First-principles data

crystal & symmetry & case & functional & remark & result \\
\hline
[La(C3H2O4)2(H2O)7]⁻ in aqueous solution & - & tricapped trigonal prismatic, singlet, ligand bound by 2 carboxyl O; ligand, in any protonation state: malonate & ωB97M-V/SMD//B3LYP-D4 with 12 explicit outer waters & - & total IAO charge on the outer water molecules -0.32 e \\
bare Ir(111) & - & surface Ir atom (bonded to 9 Ir, and to Zr of the adsorbate; level with the adsorbate-free surface's top heavy atom; one of 2 alike) beside intact adsorbed Zr(NEtMe)4, coverage 0.63 per nm² & r²SCAN on r²SCAN+rVV10 geometries & - & ground-state Bader charge of Ir -0.33 e; Bader charge of Ir with the core hole (hole charge included) -0.45 e \\
non-crystalline Ga-Zn oxide of metal composition Ga:Zn = 1:2 & - & O atom (neighbours Ga at 1.88 Å (which has 4 O), Zn at 1.90 Å (3 O), Zn at 1.94 Å (4 O), Zn at 2.31 Å (5 O); 2.48 Å from the defect) at an O vacancy holding one H (charge +1; as H on metal; the missing O was bonded to 1 Ga and 2 Zn; nearest metals Ga at 1.7 Å, Zn at 2.0 Å, Zn at 2.1 Å, Ga at 3.0 Å and Zn at 3.4 Å) & LAK ΔSCF on r²SCAN geometries & not checked against measurements; a learned potential made the glass; without the cell's charged background, about 0.2 eV higher per unit of positive charge & O 1s chemical shift in binding energy, referenced to the average of all O sites in the defect-free film 0.29 eV \\
reaction Hf(MeCp)* + H* → Hf* + MeCpH* on Si-terminated HfSi(210) (axes b < c < a) & - & MeCpH: 1-methylcyclopentadiene & r²SCAN+rVV10//rev-vdW-DF2 & the same calculation in rev-vdW-DF2 missed its lab check; only an estimate, as no saddle converged & ETS − EIS, with the reactants adsorbed separately as the initial state 3.18 eV \\
otherwise adsorbate-free AlN(10-10) surface & - & reaction SiH4(g) + NH2* → NH(SiH3)* + H2(g) (exchange with a surface group; the two bonds swap partners) at a surface Al atom, a neighbouring N bears H, 1.23 nm² cell & transition-state theory on RPBE//r²SCAN+rVV10 & not checked against measurements; other bonds change too & log10 r (r in s⁻¹ per free site), from the gas phase at 1 Torr and 1100 °C -4.2; log10 r (r in s⁻¹ per free site), from the gas phase at 1 Torr and 1350 °C -3.2; log10 r (r in s⁻¹ per free site), from the gas phase at 1 Torr and 1600 °C -2.4 \\
zinc-blende GaP & F-43m & N on P's site next to O on P's site, charge 0, Cs symmetry, local vibrational mode: the 4th highest of 5 & DFT-r2SCAN & - & mode kinetic energy fraction on the defect O 0.87; fraction of the mode's kinetic energy on a Ga atom 1.99 Å from the defect's O atom 0.03; angular deviation from ⟨111⟩ of the motion of the oxygen atom in the defect 18 deg \\
a single In adatom at an A step (with a square microfacet) of Pt(111) & - & - & transition-state theory on PBEsol & the same calculation in r2SCAN+rVV10 missed its lab check on barriers; only a scale, as the barrier is under 3 kT & k_terrace per path for hopping (T = 250 °C) 1.4e+11 s⁻¹; k_terrace per path for hopping (T = 400 °C) 2.3e+11 s⁻¹ \\
O interstitial near the GeO2–Ge(001) interface & - & 1.2 Å into the Ge from interface 1, bonded to 2 Ge at charge 0, bonded to 2 Ge at charge -2 & DFT-r2SCAN & one site in one model; its rebonding leaves an atom further out short of a bond; not converged with the cell's size; its depth differs with its charge; the same calculation in HSE06 missed its lab check & effective correlation energy U for defect charge q = -1 -0.92 eV \\
uncoated beta-Mo2N(001) & - & ordered monolayer of the carboxylic acid C19H38O2 (R-COOH → RCOO* + ½ H2, R = octadecyl), 5.54 molecules per nm², 1 per cell & rev-vdW-DF2 & r2SCAN+rVV10's magnetism here may be an artefact & gauche defect count of the molecular tails 0 per cell; mean number of adsorbate–substrate bonds 2 per molecule; mean bond length between adsorbate O and surface Mo 2.10 Å \\
vapor-phase conversion of RhF6 to Rh(N(CH3)2)F5 by ligand exchange with SiH3N(CH3)2 (byproduct SiH3F) & - & - & ωB97M-V//ωB97X-D3(BJ) & not checked against measurements; spin-contaminated & 298 K reaction enthalpy -376.7 kJ mol⁻¹; Gibbs free energy of reaction at 100 °C and 1 bar -376.4 kJ mol⁻¹; Gibbs free energy of reaction at 200 °C and 1 bar -376.1 kJ mol⁻¹; Gibbs free energy of reaction at 300 °C and 1 bar -375.8 kJ mol⁻¹; Gibbs free energy of reaction at 400 °C and 1 bar -375.4 kJ mol⁻¹ \\
interstitial hydrogen in amorphous InGaZnO4 quenched at 270 K/ps & - & charge +1, as a hydroxyl whose O is bonded to Zn at 1.97 Å, Zn at 2.06 Å, Ga at 2.10 Å, with the next O 1.76 Å from H & DFT-r2SCAN & a learned potential made the glass; this method's wavenumbers just missed their lab check & ω(O-H), harmonic stretch 3367 cm^-1; interatomic distance of the O–H bond 0.984 Å; QB(H) 0.61 e \\
reaction Rh(CH2CHCHCH2)(Cp)* + O* → Rh(CH2CHCHCH2)* + cyclo[CH(O)CHCHCHCH]* on Rh(111) & - & - & harmonic transition-state theory on rev-vdW-DF2 & this method missed its lab check on barriers; an adsorbate's ring lies on the surface, and has nearly left its metal; a lower path, on which other bonds change too, may exist; only an estimate, as no saddle converged & log10 k_fwd (s⁻¹ per site, unit coverages) at 200 °C -3.4; log10 k_fwd (s⁻¹ per site, unit coverages) at 300 °C -0.6; log10 k_fwd (s⁻¹ per site, unit coverages) at 400 °C 1.3 \\
amorphous In-Zn oxide (In:Zn = 1:1) & - & O atom (bonded to 3 In; 2.43 Å from the defect) at an O vacancy (charge +2; the missing O was bonded to 4 In; nearest metals In at 2.6 Å, In at 2.7 Å, In at 2.7 Å, In at 2.8 Å and Zn at 3.4 Å) & HSE06 on r²SCAN geometries & such values missed their lab check; a learned potential made the glass; includes a lasting rearrangement of the glass; the sign means little, as η is near 1 & C_Q (e²qQ/h) of ¹⁷O 5.75 MHz \\
near-surface S diffusion into the Sc-terminated ScSi(010) slab & - & axes c < a < b, 1.7 S atoms/nm², from its most stable site on the surface to that up to 2.15 Å deep & r²SCAN+rVV10 on rescaled rev-vdW-DF2 geometries & not checked against measurements; run without spin, though it may be magnetic; a whole plane shifted sideways, so it may depend on the slab's size; a lower route may have been missed; the saddle leads to a state with a displaced host atom & overall energy barrier without zero-point correction 4.11 eV \\
near-interfacial oxygen vacancy in the HfO2/GaN(0001) system & - & 4.7 Å into the amorphous HfO2 from interface 2, the N face, (000-1), of GaN against HfO2, at a site bonded to 3 Hf & DFT-HSE06 & one site in one model; shallow levels aren't counted; a lower structure may be missing & charge state stable throughout the band gap of GaN 2 e \\
carbon-doped c-BN (F-43m) (C on 1.56% of B sites, 1.3×10²¹ C atoms per cm³) & - & periodic array of neutral dopants, at the undoped r2SCAN lattice, site symmetry 3m, no spin-orbit coupling & DFT-r2SCAN & not checked against measurements & mean energy of the minority-spin C p level in the conduction band (above the valence band edge) 5.30 eV; bottom of the minority-spin C p level in the conduction band (above the valence band edge) 5.08 eV; top of the minority-spin C p level in the conduction band (above the valence band edge) 5.43 eV; filling of the minority-spin C p level in the conduction band 0.0 %; share on C of the minority-spin C p level in the conduction band 36 % \\
amorphous multicomponent oxide with In, Ga and Zn cations in a mole ratio of 3:1:1 & - & O atom (bonded to 2 In and 1 Ga; 3.75 Å from the defect) at interstitial H (charge -1; as a hydroxyl; nearest metals Ga at 2.5 Å, In at 2.6 Å, In at 2.7 Å, Zn at 2.8 Å and In at 2.8 Å) & DFT-r2SCAN & such values missed their lab check; a learned potential made the glass; it may ionize in a larger cell; metals trap two of the electrons, and in HSE06 such forms are almost never as stable as charge +1 & C_Q (e²qQ/h) of ¹⁷O 6.10 MHz; EFG tensor asymmetry 0.56 \\
monoclinic ZrO2 & P21/c & F on O's site next to Hf on Zr's site, charge 0, spin 1/2, on the O site with 3 Zr at a mean 2.09 Å, about C1 symmetry, nucleus: O with 4 Zr at 2.16 to 2.26 Å, 4.0 Å from the atom with the most spin & DFT-HSE06 & - & oxygen-17 hyperfine interaction tensor eigenvalue closest to zero 1.66 MHz; ¹⁷O HFC principal value Aii (second largest in magnitude) 1.91 MHz; oxygen-17 hyperfine interaction tensor eigenvalue farthest from zero -5.54 MHz; core-polarisation term of the isotropic ¹⁷O HFCC 1.50 MHz \\
Ti(CH3CH(CH3)O)4 adsorbed on Si/Ti-terminated Ti5Si3(0001) & - & - & rev-vdW-DF2 & - & shortest bond from adsorbate Ti to surface Ti 2.94 Å; nearest surface Ti distance from adsorbate O 2.01 Å; d_max(C-C) within the adsorbate 1.53 Å; longest Ti-O bond length in the adsorbate 1.95 Å; longest C-O bond length in the adsorbate 1.47 Å \\
MoO2Br_ads → MoO2_ads + Br_ads on silicon-terminated Mo5Si3(110) & - & - & optB88-vdW//rev-vdW-DF2 & this method puts whole depositions too far uphill & reaction energy with each species adsorbed separately 0.01 eV \\
diffusion of C along the fcc Cu Σ5 (210)[001] symmetric tilt GB & - & - & RPBE & the same calculation in r2SCAN missed its lab check & energy of substitutional C above the most favourable C configuration there 0.28 eV; energy of C in the interstitial position above its ground-state configuration there 0.00 eV \\
monoclinic HfO2 & P21/c & Sr on Hf's site next to Ti on Hf's site, charge -1, spin 1/2, about C1 symmetry, nucleus: Hf with 7 O at 1.98 to 2.31 Å, 2.2 Å from the atom with the most spin & DD-PBE0 on HSE06 geometries & this charge is never the stable one & spin-up minus spin-down electron count in the atom's Voronoi cell -0.013 electrons \\
diffusion of the interstitial F along the coincidence interface of Al3Sc(111) with Ti-terminated TiN(111) & - & matched at 1:4 surface cells, rotated by 0°, TiN strained by -3.4% and -3.4% & DFT-PBEsol & the same calculation in r2SCAN missed its lab check; an idealized interface & migration energy along [10-1] 0.66 eV; migration energy along [-12-1] 0.66 eV; excess migration barrier over bulk for the easiest direction 0.16 eV; migration barrier in the easiest direction minus the bulk's, plus the segregation energy -0.38 eV \\
beta-Ga2O3 & C2/m & C on O's site next to C on O's site, charge +1, at a 3-fold site of O, Ci symmetry, local vibrational mode: the only one, mainly a stretch of C-C & DFT-r2SCAN & - & fraction of the mode's kinetic energy on one of the two C atoms of the defect 0.50; fraction of the mode's kinetic energy on the other of the two defect C atoms 0.50 \\